First-principles data

At the rev-vdW-DF2 level, PbBr3 (space group C2/m, No. 12) (under +2.25% shear between [100] and [010]) shows a computed E_gap of 1.74 eV.
At the BEEF-vdW level, TiV2Sb (space group P42/mmc, No. 131) shows a computed E_gap of 0.00 eV.